Calculated properties

* BaSrHf2O6 (P4/mmm, tetragonal), P4/mmm chemical order, 33% hetero-pairs: DFT-PBE lattice parameter along the a axis 4.166 angstrom, lattice parameter c 8.331 angstrom, crystal density 7.787 g/cm3, mean nearest-neighbour distance 2.247 angstrom
* ScAlO3 (Pm-3m): DFT (LDA) lattice parameter along the a axis 3.580 angstrom, crystal density 4.341 g/cm3, mean nearest-neighbour distance 1.938 angstrom; vs observed: ScAlO3 (perovskite, Pnma): density 4.28 g/cm³
* InGaSb2 (P3m1): DFT-r2SCAN lattice parameter along the a axis 4.472 angstrom, lattice parameter c 7.397 angstrom, crystal density 5.547 g/cm3, mean nearest-neighbour distance 2.709 angstrom
* Mg3Hf2O7 (Cmc2_1, orthorhombic), +4.5% equibiaxial strain in (001): DFT-r2SCAN lattice parameter along the a axis 19.32 angstrom, b-axis lattice constant 5.564 angstrom, lattice parameter c 5.223 angstrom, crystal density 6.410 g/cm3, mean nearest-neighbour distance 2.045 angstrom, shortest Hf nearest-neighbour distance 2.063 angstrom
* L10 MnGa, +0.5% equibiaxial strain in (001): DFT-PBEsol lattice parameter along the a axis 2.700 angstrom, lattice parameter c 3.558 angstrom, crystal density 7.978 g/cm3, mean nearest-neighbour distance 2.610 angstrom, shortest Mn nearest-neighbour distance 2.610 angstrom, longest Mn bond length in the first coordination shell 2.700 angstrom
* BiMn2SbO6 (R3, rhombohedral), moments aligned ferromagnetically: DFT-PBEsol lattice parameter along the a axis 5.519 angstrom, lattice parameter c 13.72 angstrom, crystal density 7.388 g/cm3, mean nearest-neighbour distance 2.017 angstrom
* ordered Hf0.5Ti0.5Si (P2_1/m, monoclinic), -1.2% equibiaxial strain in (001): DFT-r2SCAN lattice parameter along the a axis 5.058 angstrom, b-axis lattice constant 3.653 angstrom, lattice parameter c 6.789 angstrom, crystal density 7.481 g/cm3, mean nearest-neighbour distance 2.504 angstrom, shortest Hf nearest-neighbour distance 2.620 angstrom
* Ge2Sb2Se5 (Cm, monoclinic), +0.8% equibiaxial strain in (010): DFT-r2SCAN lattice parameter along the a axis 12.81 angstrom, b-axis lattice constant 5.701 angstrom, lattice parameter c 9.046 angstrom, crystal density 5.342 g/cm3, mean nearest-neighbour distance 2.619 angstrom, shortest Ge nearest-neighbour distance 2.526 angstrom
* AlB2-type YB2, ε_[1-100] = +1.5%, uniaxial: DFT-PBEsol lattice parameter along the a axis 3.308 angstrom, lattice parameter c 3.806 angstrom, crystal density 5.131 g/cm3, mean nearest-neighbour distance 2.155 angstrom, shortest B nearest-neighbour distance 1.889 angstrom, longest B bond length in the first coordination shell 1.928 angstrom; vs observed: unstrained YB2 (AlB2 type, P6/mmm): a = 3.29, c = 3.835 Å, density 5.07 g/cm³ (calculated from lattice constants, X-ray density)
* Y3Si6N11 (P4bm, tetragonal), -1.5% equibiaxial strain in (001): DFT-r2SCAN lattice parameter along the a axis 9.749 angstrom, lattice parameter c 4.873 angstrom, crystal density 4.225 g/cm3, mean nearest-neighbour distance 1.802 angstrom, shortest Si nearest-neighbour distance 1.660 angstrom, longest Si bond length in the first coordination shell 1.745 angstrom
* Mo2S3Se (P-3m1), +3% biaxial strain in the (0001) plane: PBE+D3(BJ) lattice parameter along the a axis 3.274 angstrom, lattice parameter c 24.24 angstrom, crystal density 5.417 g/cm3, mean nearest-neighbour distance 2.444 angstrom, shortest Mo nearest-neighbour distance 2.420 angstrom, longest Mo bond length in the first coordination shell 2.535 angstrom
* Nb2Cr2CN (P4mm, tetragonal): DFT-r2SCAN lattice parameter along the a axis 3.046 angstrom, lattice parameter c 7.299 angstrom, crystal density 7.743 g/cm3, mean nearest-neighbour distance 2.070 angstrom, shortest N nearest-neighbour distance 2.008 angstrom, longest N bond length in the first coordination shell 2.300 angstrom
* MgCdTe2 (I-42d): DFT-PBEsol lattice parameter along the a axis 6.461 angstrom, lattice parameter c 12.96 angstrom, crystal density 4.811 g/cm3, mean nearest-neighbour distance 2.793 angstrom
* MgMn6Ga3As3 (P-6m2, hexagonal), +1.6% equibiaxial strain in (0001): DFT-PBE lattice parameter along the a axis 5.213 angstrom, lattice parameter c 8.244 angstrom, crystal density 6.742 g/cm3, mean nearest-neighbour distance 2.570 angstrom, shortest Mn nearest-neighbour distance 2.533 angstrom, longest Mn bond length in the first coordination shell 2.682 angstrom
* zincblende AlP (F-43m, cubic): DFT-PBE lattice parameter along the a axis 5.506 angstrom, crystal density 2.306 g/cm3, mean nearest-neighbour distance 2.384 angstrom, shortest Al nearest-neighbour distance 2.384 angstrom, longest Al bond length in the first coordination shell 2.384 angstrom; vs observed: a = 5.467 Å (cubic, 298 K), density 2.4 g/cm³ (cubic, 300 K)
* SnZnS2 (Pm, monoclinic): rev-vdW-DF2 (remark: doubtful) lattice parameter along the a axis 4.343 angstrom
* HfZrTiN3 (P3m1, trigonal), ε_[0001] = +1%, uniaxial: DFT-PBEsol lattice parameter along the a axis 3.128 angstrom, lattice parameter c 7.712 angstrom, crystal density 9.137 g/cm3, mean nearest-neighbour distance 2.193 angstrom, shortest Zr nearest-neighbour distance 2.253 angstrom, longest Zr bond length in the first coordination shell 2.285 angstrom
* YFe3 (R-3m, rhombohedral), -1% equibiaxial strain in (0001): DFT-PBEsol lattice parameter along the a axis 4.932 angstrom, lattice parameter c 23.99 angstrom, crystal density 7.585 g/cm3, mean nearest-neighbour distance 2.519 angstrom, shortest Y nearest-neighbour distance 2.847 angstrom, longest Y bond length in the first coordination shell 3.404 angstrom; vs observed: unstrained YFe3 (PuNi3 type, R-3m): a = 5.133, c = 24.6 Å
* ordered Ge0.125Si0.875 (P3m1, trigonal): DFT-PBEsol lattice parameter along the a axis 3.842 angstrom, lattice parameter c 12.70 angstrom, crystal density 2.754 g/cm3, mean nearest-neighbour distance 2.357 angstrom
* ordered GaTe0.5Se0.5 (P-6m2, hexagonal), pressure: 4 GPa: PBE+D3(BJ) lattice parameter along the a axis 3.835 angstrom, lattice parameter c 15.53 angstrom, crystal density 5.810 g/cm3, mean nearest-neighbour distance 2.473 angstrom, shortest Te nearest-neighbour distance 2.601 angstrom, longest Te bond length in the first coordination shell 2.601 angstrom
* Rb2VPAs (Immm, orthorhombic): DFT-PBEsol lattice parameter along the a axis 4.724 angstrom, b-axis lattice constant 4.884 angstrom, lattice parameter c 11.82 angstrom, crystal density 3.992 g/cm3, mean nearest-neighbour distance 2.747 angstrom, shortest V nearest-neighbour distance 2.362 angstrom
* Cs2Au2I3Cl3 (Fmm2, orthorhombic), ε_[001] = -1.2%, uniaxial: DFT-PBE lattice parameter along the a axis 11.67 angstrom, b-axis lattice constant 11.73 angstrom, lattice parameter c 11.39 angstrom, crystal density 4.889 g/cm3, mean nearest-neighbour distance 2.778 angstrom, shortest Au nearest-neighbour distance 2.325 angstrom
* ordered In0.6Ga0.4Sb (Cm, monoclinic), ε_[100] = -1.2%, uniaxial: DFT-r2SCAN lattice parameter along the a axis 14.78 angstrom, b-axis lattice constant 4.523 angstrom, lattice parameter c 11.06 angstrom, crystal density 5.606 g/cm3, mean nearest-neighbour distance 2.722 angstrom, shortest Ga nearest-neighbour distance 2.657 angstrom
* InSb, 2D sheet: DFT-PBE lattice parameter along the a axis 4.642 angstrom, mean nearest-neighbour distance 2.988 angstrom, geometric thickness (center to center of the outermost atoms) 3.762 angstrom